Simulation summary

dimolybdenum carbide (Pnnm, orthorhombic), (010) face, slab thickness = 13.0 Å by r2SCAN+SOC (remark: doubtful: it includes the strain energy of another functional's geometry) -> surface formation energy 3.1 J m-2
Ag1 Au1 Ca1 Pd1 (I-4m2, tetragonal), (100) face, slab thickness = 8.3 Å by DFT (PBEsol) -> surface formation energy 1.0 J m-2
Ir1 Y3 (Pnma, orthorhombic), (100) face, slab thickness = 3.6 Å by PET-OMAD-S (machine-learned potential) -> surface formation energy 1.3 J m-2
Ag1 Cs3 F4 (Immm, orthorhombic), (100) face, slab thickness = 6.0 Å by SevenNet-0 (machine-learned potential) -> surface formation energy 0.3 J m-2
Al1 Ga1 Se4 Sr1 (P4/nbm, tetragonal), (101) face, slab thickness = 4.8 Å by r2SCAN+rVV10 -> surface formation energy 0.4 J m-2
Heusler YPd2Sn, (110) face, slab thickness = 4.7 Å by HISS (remark: doubtful: it includes the strain energy of another functional's geometry) -> surface formation energy 1.0 J m-2
Co2AgAl (P-6m2), (11-20) surface, 5.3 Å film by EAM (force field) -> surface formation energy 1.4 J m-2
Rh2 Y2 Zn1 (Immm, orthorhombic), (010) face, slab thickness = 8.7 Å by DFT (LDA) (remark: doubtful: it includes the strain energy of another functional's geometry) -> surface formation energy 1.9 J m-2
Co2 Ni1 (I4/mmm, tetragonal), (100) face, slab thickness = 3.7 Å by MEAM (force field) -> surface formation energy 2.1 J m-2
Al3 Co2 (I4/mmm, tetragonal), (101) face, slab thickness = 8.6 Å by HISS (remark: doubtful: it includes the strain energy of another functional's geometry) -> surface formation energy 2.1 J m-2
Bi1 Mo1 Ti4 (C2/m, monoclinic), (010) face, slab thickness = 5.1 Å by MACE-MPA-0 (machine-learned potential) -> surface formation energy 1.7 J m-2
C1 Mg2 Rh6 (Fm-3m, cubic), (111) face, slab thickness = 4.5 Å by DFT (r2SCAN) -> surface formation energy 2.1 J m-2
Au2 Sn2 Sr3 (C2/m, monoclinic), (001) face, slab thickness = 22.7 Å by optPBE-vdW (remark: doubtful: it includes the strain energy of another functional's geometry) -> surface formation energy 0.7 J m-2
ordered In0.5Ga0.5F3 (R-3, rhombohedral), (11-20) face, slab thickness = 5.2 Å by r2SCAN+D3(BJ)-ATM -> surface formation energy 0.9 J m-2
Co3 Rh2 Ru2 (R3m, rhombohedral), (11-20) face, slab thickness = 6.5 Å by DFT (PBEsol) -> surface formation energy 2.8 J m-2
face-centered cubic zirconium, (110) face, slab thickness = 7.9 Å by DFT (r2SCAN) -> surface formation energy 1.7 J m-2 [experiment: Zr (α (hcp), P63/mmc): mean surface energy = 1.9 J/m²]
Ca3 Mg4 Y2 (P-3m1, trigonal), (0001) face, slab thickness = 10.2 Å by HISS (remark: doubtful: it includes the strain energy of another functional's geometry) -> surface formation energy 0.5 J m-2
Al3 Nb2 Ru1 (P6_3/mmc, hexagonal), (10-10) face, slab thickness = 4.5 Å by hybrid DFT (HSE06) (remark: doubtful: it includes the strain energy of another functional's geometry) -> surface formation energy 1.9 J m-2
Mn1 O4 Ti1 (I-4m2, tetragonal), (100) face, slab thickness = 3.7 Å by vdW-DF-C09 (remark: doubtful: it includes the strain energy of another functional's geometry) -> surface formation energy 0.9 J m-2
ordered Hg0.4Zn0.6Te (R3m, rhombohedral), (11-20) face, slab thickness = 6.6 Å by PET-OMAD-S (machine-learned potential) -> surface formation energy 0.2 J m-2
AlB2-type TaB2 (P6/mmm), (10-11) surface, 16.6 Å film by HISS (remark: doubtful: it includes the strain energy of another functional's geometry) -> surface formation energy 1.7 J m-2
Ca1 H1 P1 Zn1 (P6_3mc, hexagonal), (11-20) face, slab thickness = 6.0 Å by hybrid DFT (HSE06) -> surface formation energy 0.8 J m-2
Ir1 Pt1 Rh2 (P4/mmm, tetragonal), (110) face, slab thickness = 3.8 Å by PET-OMAD-S (machine-learned potential) -> surface formation energy 2.6 J m-2
Cl4 Cs2 F2 Ge1 (I4/mmm, tetragonal), (100) face, slab thickness = 10.5 Å by DFT (r2SCAN) -> surface formation energy 0.1 J m-2